Task: estimate the DFT (r2SCAN) result for Ca₂Li₂BrCl₅ in P1, triclinic (remark: without LO-TO splitting).
Answer: maximum zone-center phonon frequency (no LO-TO splitting) 282 cm^-1

Q: What does r²SCAN+D3(BJ) give for ReSnS₃Se in P3m1, trigonal (remark: without LO-TO splitting)?
A: The maximum zone-center phonon frequency (no LO-TO splitting) is 381 cm^-1.

Task: estimate the PET-MAD-S 1.6 (machine-learned potential) result for PbHf₂C in P6₃/mmc, hexagonal (+0.75% biaxial strain in the (0001) plane) (remark: without LO-TO splitting).
Answer: maximum zone-center phonon frequency (no LO-TO splitting) 562 cm^-1

Task: estimate the EAM (force field) result for Al₅Ni in C2/m, monoclinic (remark: without LO-TO splitting).
Answer: maximum zone-center phonon frequency (no LO-TO splitting) 315 cm^-1

Task: estimate the PET-MAD-S 1.6 (machine-learned potential) result for Al2SnTe in I-42d (remark: without LO-TO splitting).
Answer: maximum zone-center phonon frequency (no LO-TO splitting) 333 cm^-1

Q: What does EAM (force field) give for AgTi in Pmma, orthorhombic (+2.4% biaxial strain in the (010) plane) (remark: without LO-TO splitting)?
A: The maximum zone-center phonon frequency (no LO-TO splitting) is 218 cm^-1.

Q: What does optB88-vdW give for PbCdLi₂Br₆ in R3, rhombohedral (remark: without LO-TO splitting)?
A: The maximum zone-center phonon frequency (no LO-TO splitting) is 249 cm^-1.

Q: What does DFT (PBEsol) give for YNiAuZn in R3m (+1.5% biaxial strain in the (0001) plane) (remark: without LO-TO splitting)?
A: The maximum zone-center phonon frequency (no LO-TO splitting) is 203 cm^-1.

Task: estimate the DFT (r2SCAN) result for Ti₃Si₄C₇ in R3m, rhombohedral (remark: without LO-TO splitting).
Answer: maximum zone-center phonon frequency (no LO-TO splitting) 869 cm^-1

Task: estimate the DFT (PBEsol) result for ZrGe in Fm-3m, cubic (remark: without LO-TO splitting).
Answer: maximum zone-center phonon frequency (no LO-TO splitting) 252 cm^-1

Task: estimate the DFT (PBEsol) result for SnTaTi₂ in Ama2, orthorhombic (remark: without LO-TO splitting).
Answer: maximum zone-center phonon frequency (no LO-TO splitting) 294 cm^-1

Task: estimate the hybrid DFT (HSE06) result for CdMg₃Se₄ in P-4m2, tetragonal (remark: without LO-TO splitting).
Answer: maximum zone-center phonon frequency (no LO-TO splitting) 324 cm^-1

Q: What does DFT (PBEsol) give for RhPtB₂ in I-4m2, tetragonal (at 4.5 GPa) (remark: without LO-TO splitting)?
A: The maximum zone-center phonon frequency (no LO-TO splitting) is 835 cm^-1.

Q: What does optB88-vdW give for Sr₂Zn₂GeSn in P-6m2, hexagonal (remark: without LO-TO splitting)?
A: The maximum zone-center phonon frequency (no LO-TO splitting) is 209 cm^-1.

Q: What does DFT (PBEsol) give for Co₂CaSi₂ in I4/mmm, tetragonal (+2% uniaxial strain along [110]) (remark: without LO-TO splitting)?
A: The maximum zone-center phonon frequency (no LO-TO splitting) is 395 cm^-1.

Q: What does DFT (PBEsol) give for Sc₄HgAs₄S in R3m, rhombohedral (remark: without LO-TO splitting)?
A: The maximum zone-center phonon frequency (no LO-TO splitting) is 374 cm^-1.